Calculated properties

zinc-blende ZnS in F-43m, P migration by the interstitial mechanism, path: the lowest for long-range travel, charge -1 by HSE (remark: not checked against measurements) → activation energy for migration 0.81 eV
(CH$_{3}$)$_{3}$CN* + O* -> CH$_{3}$C(CH$_{2}$)(CH$_{3}$)N* + OH* on W (110) by harmonic transition-state theory on RPBE//rev-vdW-DF2 → log10 of the forward rate constant in s⁻¹ at 200 °C, per site at unit coverages -5.7, log10 of the forward rate constant in s⁻¹ at 300 °C, per site at unit coverages -2.6, log10 of the forward rate constant in s⁻¹ at 400 °C, per site at unit coverages -0.4, log10 of the reverse reaction rate per site in s⁻¹ at unit coverages and 300 °C 8.0
vapor-phase N$_{2}$H$_{4}$ addition to MoO$_{2}$F$_{2}$ producing MoO(NH$_{2}$NH)(OH)F$_{2}$ by transition-state theory with Eckart tunneling on PBE0-D3(BJ)//ωB97X-D3(BJ) (remark: not checked against measurements; may be far slower at low pressure) → base-10 logarithm of the limiting high-pressure rate constant k$_{∞}$ in cm³ molecule⁻¹ s⁻¹ at 100 °C -21.2, base-10 logarithm of the limiting high-pressure rate constant k$_{∞}$ in cm³ molecule⁻¹ s⁻¹ at 200 °C -20.0, base-10 logarithm of the limiting high-pressure rate constant k$_{∞}$ in cm³ molecule⁻¹ s⁻¹ at 300 °C -19.1, base-10 logarithm of the limiting high-pressure rate constant k$_{∞}$ in cm³ molecule⁻¹ s⁻¹ at 400 °C -18.4
an extra Ti atom in amorphous Ta4N5, relaxed from the largest voids, mean over sites by RPBE on r²SCAN geometries (remark: not checked against measurements; a learned potential made the glass) → E$_{sol}$ vs. bulk Ti -1.36 eV
hydrolysis of the Si–N bond in the SiCN cluster model Si(NH$_{2}$)$_{3}$-NHCH$_{3}$ by H2O in aqueous solution, pure water, 3 explicit water molecules added, via the associative pathway by ωB97M-V/C-PCM//B3LYP-D4 (remark: this method missed its lab check; the change with temperature is unreliable; ωB97M-V's Si-N barriers are far below those from measured etch rates) → decadic logarithm of the Eyring–Polanyi rate per bond in s⁻¹ at 80 °C in neat water 0.8, decadic logarithm of the Eyring–Polanyi rate per bond in s⁻¹ at 160 °C in neat water 1.5
perovskite-phase CaTiO$_{3}$ with Nb occupying 1 of the Ti sites and N occupying 1 of the O sites in 8 formula units, lowest-energy config. found, stress = 0, SG P1, pseudocubic a ≤ b ≤ c by DFT-LDA (remark: not checked against measurements; functionals disagree on how polar it is; the cell is polar, so this may be a frozen ferroelectric's response; includes local shifts around the defects) → ionic polarisation (point-charge model, formal valences) 6.2 μC cm⁻²
single gas-phase pair of neutral Cr and Tc atoms, lowest unrestricted SCF solution located by scalar-relativistic r²SCAN → number of excess majority-spin electrons at a distance of 0.6 Å 3, number of excess majority-spin electrons at a distance of 0.7 Å 1, number of excess majority-spin electrons at a distance of 0.8 Å 1, number of excess majority-spin electrons at a distance of 0.9 Å 1, number of excess majority-spin electrons at a distance of 1 Å 1, number of excess majority-spin electrons at a distance of 1.1 Å 1
ZrO2 in Pca21, interstitial Au by r²SCAN with HSE06 band edges (remark: a lower state may be missing; the carriers may be the host's own; a charge may not be stable; a further charge may be stable) → most positive thermodynamically stable charge state 4 e
H$_{2}$O(a) → OH(a) + H(a) on the Ir(111) surface with a preadsorbed oxygen density of 9.7 atoms/nm², in-plane cell area 1.03 nm² by RPBE//rev-vdW-DF2 (remark: not checked against measurements; the layer rearranges into a higher form than its reference, and a lower one may exist; the search may have missed a lower arrangement of the layer) → reaction energy relative to isolated adsorbed species, without coadsorbate interactions 1.06 eV
rutile TiO2 with 1 Ge for Ti in 16 formula units, stress-free, space group Fmmm, the ideal rutile cell's axes a ≤ b, single domain at 0 K and fixed strain by r²SCAN+rVV10 with PBEsol's Born charges and ε∞ (remark: this method missed its lab check; undoped rutile TiO2 comes out much too soft) → differential permittivity along c averaged over fields from −1 to +1 MV/cm 220, field-induced polarization at 1 MV/cm along the c axis 19.36 μC cm⁻², energy storage density at 1 MV/cm along c 8.64 J/cm³
ZrO$_{2}$ in the polar orthorhombic Pca2_1 structure with Ca replacing 3.12% of the cations and O vacancies on 1.56% (compensating) and 1.56% (uncompensated) of the O sites, zero pressure, one Zr$_{31}$CaO$_{62}$ SQS by r²SCAN (remark: not checked against measurements) → mean static relative permittivity at constant strain 26.2, direction-averaged optical permittivity 5.16, clamped static relative permittivity along a (long axis) 21.9, ε$_{22}$^S (static) 27.4, static dielectric tensor component ε$_{33}$ at fixed strain, with 3 along the polar axis c 29.3
gaseous SiMe2(OEt)2, name: diethoxydimethylsilane by ωB97M-V//ωB97X-D3(BJ) (remark: not checked against measurements) → IE_v 9.90 eV, IE_ad 9.15 eV